Formula	Case	Functional	Remark	Result
Sc- and Ta-codoped o-Hf0.5Zr0.5O2 (Pca2₁), Sc at 6.25% and Ta at 6.25% of the cation sublattice	no applied stress, one SQS realization with cell contents Hf14Zr14Sc2Ta2O64	DFT-LDA	-	tr(ε^S)/3 (static, relative) 23.1; static dielectric tensor component ε11 at fixed strain, with 1 along the long axis a 20.5; clamped static relative permittivity along b 25.5; static dielectric constant parallel to the polarization axis c at constant strain 23.3
SiHOC(CH3)(CHC(CH3)(O))(ads) → SiOC(CH3)(CHC(CH3)(O))(ads) + H(ads) on Ir(111)	-	rev-vdW-DF2	this method missed its lab check	activation energy (Ea) relative to the adsorbed reactant state 0.37 eV